{"formula": "amorphous InGaZnO4 (cooled at 3 K/ps)", "case": "O atom (bonded to 2 Ga and 1 Zn; 2.65 Å from the defect) at an O vacancy (charge 0; the missing O was bonded to 2 In and 1 Ga; nearest metals Ga at 1.5 Å, In at 1.8 Å, In at 2.4 Å, Zn at 3.2 Å and Zn at 3.2 Å)", "xc": "LAK on r2SCAN geometries", "remark": "such values missed their lab check; a learned potential made the glass", "¹⁷O quadrupole coupling C_Q (eQV_zz/h) [MHz]": 4.71}